Calculated properties

Q: What does HSE06 give for the Mg–Y complex (Mg<sub>Al</sub>–Y<sub>Al</sub>) in corundum (Al<sub>2</sub>O<sub>3</sub>) (charge +1, spin 1, about C1 symmetry, nucleus: Y with 8 O at 2.07 to 3.04 Å, part of the defect, 3.11 Å from the atom with the most spin) (remark: the isotropic part lacks core polarization)?
A: The isotropic ⁸⁹Y hyperfine coupling a is -8.46 MHz and the axial ⁸⁹Y hyperfine coupling b (A∥ = a + 2b) is -2.29 MHz.

Task: estimate the HSE06 result for the N–H complex (N<sub>O</sub>–H<sub>i</sub>) in C-type O<sub>3</sub>Y<sub>2</sub> (charge -1, spin 1/2, about C1 symmetry, nucleus: Y with 6 O at 2.27 to 2.35 Å, 3.76 Å from the atom with the most spin) (remark: hardly checked against measurements for such a metal; this charge is never the stable one; the orbital term is left out, and may be large; the isotropic part lacks core polarization).
Answer: isotropic ⁸⁹Y hyperfine coupling a -32.0 MHz and axial ⁸⁹Y hyperfine coupling b (A∥ = a + 2b) -1.55 MHz

Q: What does HSE06 give for the Y–H complex (Y<sub>Hf</sub>–H<sub>i</sub>) in HfO<sub>4</sub>Zr [No. 7] (polar orthorhombic phase, Hf and Zr in alternate (001) planes, charge +1, spin 1/2, about C1 symmetry, nucleus: Y with 8 O at 2.14 to 3.06 Å and 1 H at 2.74 Å, part of the defect, 2.38 Å from the atom with the most spin) (remark: the isotropic part lacks core polarization)?
A: The isotropic ⁸⁹Y hyperfine coupling a is 0.96 MHz and the axial ⁸⁹Y hyperfine coupling b (A∥ = a + 2b) is -0.58 MHz.

Task: estimate the DD-PBE0 on HSE06 geometries result for the Sr–Y complex (Sr<sub>La</sub>–Y<sub>La</sub>) in hexagonal La<sub>2</sub>O<sub>3</sub> (charge 0, spin 1/2, about C1 symmetry, nucleus: Y with 6 O at 2.21 to 2.47 Å, part of the defect, 2.42 Å from the atom with the most spin) (remark: a lower, rearranged state exists; the isotropic part lacks core polarization).
Answer: isotropic ⁸⁹Y hyperfine coupling a 10.3 MHz and axial ⁸⁹Y hyperfine coupling b (A∥ = a + 2b) 0.29 MHz

Q: What does r2SCAN on HSE06 geometries give for the Y–vacancy complex (Y<sub>Ge</sub>–V<sub>O</sub>) in alpha-quartz GeO<sub>2</sub> [No. 152] (charge 0, spin 1/2, about C1 symmetry, nucleus: Y with 6 O at 2.07 to 3.01 Å, part of the defect, 3.47 Å from the atom with the most spin) (remark: this charge is never the stable one; the isotropic part lacks core polarization)?
A: The isotropic ⁸⁹Y hyperfine coupling a is -5.01 MHz and the axial ⁸⁹Y hyperfine coupling b (A∥ = a + 2b) is -0.43 MHz.